Calculated properties

CsRbNaAs (P6₃mc, No. 186), pressure: 1 GPa / DFT (LDA) / calculated VBM–CBM gap: 0.23 eV
Li4B4TeSSe6 (P1) / PET-OMAD-S (machine-learned potential) / enthalpy of formation: -0.55 eV atom⁻¹
MnPtSe3S (Pm), spins up-up-down / DFT-HSE06 / largest single-site spin moment (m_max): 3.659 μB
Ba₂In₂O₅ (Ima2, No. 46), under uniaxial strain of -1% in the [010] direction / DFT-PBEsol / conduction-band effective mass: 0.25 m0